| Compound | Symmetry | System | Functional | Result |
|---|---|---|---|---|
| MoN₂V | No. 38 | - | r2SCAN | density 7.807 g/cm³; mean distance to the nearest neighbour 2.094 Å; lattice constant a 2.806 Å; lattice constant b 5.461 Å; lattice constant c 9.710 Å; mean distance from the V site to its 6 nearest neighbours 2.100 Å |
| CuIr₂Y₂ | No. 71 | - | r2SCAN | electron-phonon coupling constant λ 0.484; electrons' mean free path at 300 K 5.133 nm |
| K₂S₄ZnZr | No. 10 | - | LDA | bulk modulus 56 GPa |
| O₆SeSnSr | No. 149 | on the lattice of SrSnTeO6 | vdW-DF2 | lowest optical phonon at the zone centre (negative if imaginary) 114.8 cm⁻¹ |
| SnSi5 | Imm2 | -4.5% uniaxial strain along [001] | LDA | volume 21.5 Å³/atom |
| Ir₃V₂ | No. 71 | at 12 GPa | PET-OMAD-S (machine-learned potential) | lowest optical phonon at the zone centre (negative if imaginary) 83.07 cm⁻¹ |
| tetragonal zircon bismuth vanadium tetraoxide | - | +1.6% uniaxial strain along [100] | PBEsol | energy relative to the unstrained cell 1.798 meV/atom; uniaxial stress, positive in tension 2.450 GPa |
| As₂Cu₃Mo | No. 115 | - | r2SCAN+rVV10 | density of states within about 0.2 eV of the Fermi level 0.293 states/eV per atom |